| Formula | Symmetry | Method | Result |
|---|---|---|---|
| Rb₅LiO₂S | P4/mmm, no. 123 | r²SCAN+rVV10 | computed direct band gap 1.21 eV |
| TlY₂Cl₇ | Cm, no. 8 | HSE06 | average volume per atom 30.3 A^3/atom |
| FeTaCl₈ | Cmcm, no. 63 | r²SCAN+U+rVV10 | formation energy per atom -1.32 eV/atom |
| K₂PdAs₂ | Cmcm, no. 63 | r²SCAN | largest site-resolved magnetic moment 0.10 μB; μ_0M_s 0.04 T; magnitude of the spin polarisation of the Fermi-level density of states 39 %; energy by which FM order is favored over the best competing order 8 meV per magnetic atom |
| Li₂MnF₅ | P1̄, no. 2 | r²SCAN+rVV10 | formation energy per atom -3.00 eV/atom |
| Rb₃FeO₂ | P4₂/mnm, no. 136 | r²SCAN | average volume per atom 25.2 A^3/atom |
| cubic perovskite BaCeO₃ | - | r²SCAN | K0 122 GPa |
| CuRhTeSe₃ | P1̄, no. 2 | r²SCAN | average volume per atom 20.2 A^3/atom |